AgBa2Sb3 in Fmmm, #69 by r²SCAN+rVV10 → occupation n_5p per Sb atom 4.1, occupied Sb 5p band center relative to the Fermi level -2.47 eV
C4HBr2NO2 in P2_1/c, #14 by r²SCAN+rVV10 → occupation n_2p per N atom 3.9, centroid of the occupied N 2p PDOS (E_VBM = 0) -6.11 eV, occupation n_4p per Br atom 4.9, centroid of the occupied Br 4p PDOS (E_VBM = 0) -2.36 eV
Au3Sr2As in Fmmm, #69 by DFT-r2SCAN → occupation n_5d per Au atom 9.8, occupied Au 5d band center relative to the Fermi level -4.68 eV, occupation n_4s per As atom 1.8, occupied As 4s band center relative to the Fermi level -11.00 eV, occupation n_4p per As atom 4.4, occupied As 4p band center relative to the Fermi level -2.94 eV
SnNiLa2O6 in R-3, #148 by r²SCAN+U → occupation n_5d per La atom 1.2, centroid of the occupied La 5d PDOS (E_VBM = 0) -2.95 eV, occupation n_4f per La atom 0.2, centroid of the occupied La 4f PDOS (E_VBM = 0) -2.18 eV, occupation n_3d per Ni atom 8.2, centroid of the occupied Ni 3d PDOS (E_VBM = 0) -2.61 eV